DFT results

RbSbOSe (space group Cc) was studied in r2SCAN+rVV10, where its 2p orbital population per O atom (occupied states) equals 5.0, its occupied O 2p band centre relative to the VBM equals -3.66 eV, its 4p orbital population per Se atom (occupied states) equals 4.8 and its occupied Se 4p band centre relative to the VBM equals -1.17 eV.
Within r2SCAN+rVV10, K2NaPaBr8 (space group P2/m) is found to have a closest Na–Br contact distance of 2.70 Å, a closest Pa–Br contact distance of 2.70 Å and a closest K–Br contact distance of 3.09 Å.